compound & case & theory & center-to-ligand La-C separation [Å] & ∠C–La–C [degrees] \\
\hline
gaseous LaMe2⁻ & singlet, anion of: dimethyllanthanum & ωB97X-D3(BJ) & 2.531 & 113 \\